Ir$_{2}$W$_{2}$PO$_{9}$ in Pm, #6, middle pair
functional: r2SCAN meta-GGA
remark: doubtful
defect pairing energy (negative when pairing is favourable): -0.886 eV